Calculated properties

[r2SCAN] BeCdO2 [I-42d]: volume = 10.4 Å³ per atom
[PET-MAD-S 1.6 (machine-learned potential)] PdPtRuV [Pmmm, #47]: volume = 14.0 Å³ per atom